[ωB97M-V//ωB97X-D3(BJ)] gas-phase dissociation MoEtCl⁻ (rearranged) → MoEt + Cl⁻ (remark: not checked against measurements): ΔE_diss(0 K) = 1.96 eV
[r²SCAN] tungsten monocarbide (WC) [P-6m2, hexagonal], free-standing (11-20) slab, 0.44 nm thick,, 3-atomic-layer film with current flowing along [0001] at 300 K (remark: not checked against measurements; magnetic here, unlike the bulk, perhaps spuriously; functionals differ widely on its moments; another spin state competes): conductance per unit width in the ballistic limit (Fermi energy shifted by -0.2 eV) = 6.00 G₀/nm, conductance per unit width in the ballistic limit (Fermi energy shifted by -0.1 eV) = 6.07 G₀/nm, conductance per unit width in the ballistic limit (Fermi energy shifted by +0.1 eV) = 6.12 G₀/nm, conductance per unit width in the ballistic limit (Fermi energy shifted by +0.2 eV) = 6.02 G₀/nm